DFT results

compound & symmetry & system & theory & lowest optical phonon at the zone centre (negative if imaginary) [cm⁻¹] \\
\hline
Ag$_2$ZnSiO$_4$ & Pc, no. 7 & +3% biaxial strain parallel to (001) & GGA-PBEsol & 41.31 \\
M'-GdTaO$_4$ & - & sheared by +1.5% between the [010] and [100] axes & HSE & 104.7 \\